Simulation summary

| Compound | Space group | Functional | ħω_p [eV] | rms electron group velocity at E_F [×10⁵ m/s] | ρ_0λ product [×10⁻¹⁶ Ω m²] | Plasma frequency along the direction where it is lowest [eV] | Highest plasma frequency ω_p in any direction [eV] | ρλ along the most favorable axis [×10⁻¹⁶ Ω m²] |
|---|---|---|---|---|---|---|---|---|
| orthorhombic YMgNi₁₀ | Pmmm | DFT (r2SCAN) | 4.10 | 3.22 | 11.2 | 3.83 | 4.33 | 9.10 |
| orthorhombic Cu₄SBr₃ | Pmn2₁ | DFT (r2SCAN) | 1.70 | 1.94 | 34.8 | 1.34 | 2.16 | 22.1 |